{"compound": "WO3", "space_group": "P-421m", "method": "HSE06", "calculated band gap [eV]": 2.3, "measured": "WO3 (P21/c): band gap = 2.6 eV (bulk)"}
{"compound": "Cd2SeTe", "space_group": "R-3m", "method": "PBE", "volume [Å³/atom]": 26}
{"compound": "KLaTiNbO6", "space_group": "#216", "method": "SevenNet-0 (machine-learned potential)", "volume [Å³/atom]": 13}
{"compound": "AlBN2", "space_group": "#160", "method": "PET-OMat-S (machine-learned potential)", "lowest optical phonon at the zone centre (negative if imaginary) [cm⁻¹]": 308.4}
{"compound": "O1-NiO2", "space_group": "P-3m1", "system": "-0.75% biaxial strain in the (0001) plane", "method": "PBE+D3(BJ)", "volume [Å³/atom]": 10}
{"compound": "BaAg2Pb", "space_group": "#166", "system": "-2% uniaxial strain along [0001]", "method": "PET-OMat-S (machine-learned potential)", "volume [Å³/atom]": 30}
{"compound": "Rb3Mn2NiF9", "space_group": "#194", "method": "PBE+U", "largest spin moment on one atom [μB]": 4.650}
{"compound": "Na2BaNI", "space_group": "#123", "method": "PBEsol", "volume [Å³/atom]": 26}
{"compound": "Cu2CdSnTe2S2", "space_group": "Fmm2", "system": "+2% biaxial strain in the (001) plane", "method": "AM05", "volume [Å³/atom]": 25}
{"compound": "Li2HgSiTe4", "space_group": "#121", "method": "SevenNet-0 (machine-learned potential)", "bulk modulus [GPa]": 25}
{"compound": "NaCa2LaTi4O12", "space_group": "#111", "system": "+1.6% biaxial strain in the (100) plane", "method": "vdW-DF-cx", "calculated smallest direct gap [eV]": 1.823}
{"compound": "ZrTi3O8", "space_group": "#21", "system": "+2.4% biaxial strain in the (100) plane, other dimensions held", "method": "GFN1-xTB (tight binding)", "energy relative to the unstrained cell [meV/atom]": 10.37, "mean in-plane stress, positive in tension [GPa]": 6.052}
{"compound": "InGaAl2O6", "space_group": "#146", "system": "+1% uniaxial strain along [0001]", "method": "r²SCAN", "calculated smallest direct gap [eV]": 4.147}
{"compound": "CsBSe3", "space_group": "#14", "system": "-1% uniaxial strain along [010]", "method": "PBEsol", "calculated band gap [eV]": 1.6}
{"compound": "Ba2PbO4", "space_group": "Pbam", "method": "PBE0@PBE", "calculated smallest direct gap [eV]": 3.599}
{"compound": "LaBi2", "space_group": "#64", "system": "-1% biaxial strain in the (010) plane", "method": "PBEsol", "lattice constant a [Å]": 6.487, "lattice constant b [Å]": 6.484, "lattice constant c [Å]": 17.87, "density [g/cm³]": 9.840, "mean distance to the nearest neighbour [Å]": 3.202, "shortest distance from La to its first shell of neighbours [Å]": 3.278}
{"compound": "K2Zn3P2Br2", "space_group": "Ima2", "system": "+1.5% shear strain between [001] and [100]", "method": "HSE06@PBE", "calculated smallest direct gap [eV]": 3.051}
{"compound": "Na2WTlF6", "space_group": "#225", "method": "rev-vdW-DF2", "density of states within about 0.2 eV of the Fermi level [states/eV per atom]": 1.464}
{"compound": "InAlSb2", "space_group": "#115", "method": "PBE", "volume [Å³/atom]": 33}
{"compound": "SrCaZr2O6", "space_group": "#123", "method": "SevenNet-l3i5 (machine-learned potential)", "volume [Å³/atom]": 15}
{"compound": "PbBi2HfO6", "space_group": "#146", "system": "on the lattice of PbBi2TiO6", "method": "PW91", "remark": "doubtful", "mean electron mass [m_e]": 0.96}
{"compound": "Ga2Al2PAs3", "space_group": "Cm", "method": "PBEsol+D3(BJ)", "calculated smallest direct gap [eV]": 1.036}
{"compound": "wurtzite AlN", "space_group": "#186", "system": "+1% biaxial strain in the (10-10) plane", "method": "revPBE+D3(BJ)", "calculated smallest direct gap [eV]": 4.524, "measured": "unstrained AlN (2H, P63mc): band gap = 6.2 eV (300 K)"}
{"compound": "HfMoN2", "space_group": "#164", "system": "+2.25% uniaxial strain along [1-100]", "method": "PBEsol", "density of states within about 0.2 eV of the Fermi level [states/eV per atom]": 0.297}